{"compound": "bare (001) surface of monoclinic WO3", "system": "etch step SOCl2(g) → 2 Cl (each on 1 W) + SO (on 1 O) (SOCl2 breaking its S-Cl bond), 1.08 nm² cell", "method": "r²SCAN+rVV10", "transition-state Bader charge of the reacting W atom [e]": 3.12, "transition-state Bader charge of the reacting O atom [e]": -0.91, "transition-state Bader charge of the reacting S atom [e]": 1.93, "transition-state Bader charge of the reacting Cl atom [e]": -0.56}